Computed values

crystal & theory & remark & result \\
\hline
SrHf0.5Ti0.5O3/AgNb0.75Sb0.25O3 on AgNb0.75Sb0.25O3(001) & a dielectric-dependent hybrid+SOC & this method failed a lab check: barrier for electrons & ΔE_c (AgNb₀.₇₅Sb₀.₂₅O₃ relative to SrHf₀.₅Ti₀.₅O₃) -1.495 eV \\
AuIn2 on 4H-SiC(0001) & r2SCAN with HSE06 band edges & this method failed its lab check & Schottky barrier Φ_n 1.46 eV; Schottky barrier Φ_p 1.68 eV \\